Simulation summary

Task: estimate the DFT (r2SCAN) result for the (001) surface of rock-salt CaTe (space group Fm-3m) (12.6 Å film).
Answer: valence band maximum below the vacuum level 4.89 eV

Task: estimate the RPBE result for R8 Ge (10-10) (H-terminated 3.6 Å slab).
Answer: valence band maximum below the vacuum level 5.28 eV

Q: What does DFT-PBE give for SiO<sub>2</sub> (010) (space group Pna2<sub>1</sub>, #33) (10.7 Å slab)?
A: The valence band maximum below the vacuum level is 8.05 eV.
Experimentally, SiO2 (amorphous) has an ionisation energy of 9.4 eV.

Task: estimate the r2SCAN+D3(BJ)-ATM result for a two-dimensional structure of Bi<sub>2</sub>Sb<sub>2</sub>Se<sub>3</sub>Te<sub>3</sub> (space group Cm, #8) (2L) (remark: doubtful).
Answer: valence band maximum below the vacuum level 5.73 eV